HfZr2TaSe8 [#10], Sb_Se center (site 3 of 4), substitution level 1/16
functional: DFT-LDA
remark: doubtful: it includes the strain energy of another functional's geometry
substitution energy: 1.6 eV